Computed values

(101) face of alpha-cristobalite SiO2 carrying 4.9 hydroxyls per square nanometre as single silanols, Sn atom (bonded to 4 Cl, and to O of the surface) of intact adsorbed SnCl4, surface coverage 0.61 nm⁻²; r2SCAN ΔSCF on r2SCAN+rVV10 geometries (remark: not checked against measurements); Sn 3d5/2 binding energy shift relative to Sn bonded to 4 Cl in gas-phase SnCl4: -1.04 eV; Sn 3d5/2 initial-state shift vs. Sn bound to 4 Cl in SnCl4(g): -0.38 eV; screening contribution to the Sn 3d5/2 binding energy shift with respect to Sn bound to 4 Cl atoms in gaseous SnCl4: -0.66 eV